DFT results

cubic MgCo intermetallic (space group Fd-3m), neutral Mg-site vacancy, simulation box of 24 atoms by HSE06 => largest spin moment on one atom 2.164 μB
monoclinic Y8Zn2In intermetallic (space group C2/m), (110)-oriented surface, t_film = 14.4 Å by HSE06 (remark: doubtful: it includes the strain energy of another functional's geometry) => surface energy 1.08 J/m²
α-PbO2-type GeO2, vanadium atom occupying a Ge lattice site, site fraction 1/8 by GW (G0W0 from r²SCAN) => theoretical gap between filled and empty levels 1.954 eV
monoclinic magnesium lanthanum titanium oxide MgLa2TiO6 (space group C2/m), neutral antisite Mg on the La sublattice, simulation box of 30 atoms by r²SCAN+D3(BJ)-ATM => theoretical widest gap near the Fermi level 2.655 eV, theoretical gap between filled and empty levels 0.994 eV
tetragonal Ta4CuGa intermetallic (space group P4/mcc), Ti atom occupying a Ta lattice site, site fraction 1/16 by PBEsol => density of states within about 0.4 eV of the Fermi level 0.738 states/eV per atom
trigonal tantalum niobium tungsten carbide TaNb2W3C3 (space group P3m1) by HISS => density of states within about 0.4 eV of the Fermi level 0.283 states/eV per atom
tetragonal Ca4BiTe2Br(100) (space group I4/mmm), t_film = 9.4 Å by r2SCAN => electron affinity 2.50 eV
orthorhombic perovskite CaZrO3(001), t_film = 11.1 Å by LDA => electron affinity 2.39 eV
cubic SrIn5 intermetallic (space group F-43m), neutral Sr-site vacancy, simulation box of 24 atoms by OFR2 (remark: doubtful) => density of states within about 0.4 eV of the Fermi level 0.500 states/eV per atom
Nb2Mo3 (space group P4/mmm), (110) surface, 6.7 Å film by r2SCAN => work function 4.63 eV
tetragonal SrMg4Ag2 intermetallic (space group P4_2/mnm), (001)-oriented surface, t_film = 4.6 Å by PET-MAD-S 1.6 (machine-learned potential) => surface energy 0.82 J/m²
BaSrCaPbSe4 (space group P2/m) by HLE17 => theoretical band gap 2.92 eV